First-principles data

## reaction SiI* + H* → HI* + Si* on Si/Ti-terminated Ti5Si3(0001)
r2SCAN+rVV10//rev-vdW-DF2 results
remark: not checked against measurements; run without spin, with rev-vdW-DF2's change with spin added; the program warned about an electronic state
reaction energy (each species adsorbed separately): 2.18 eV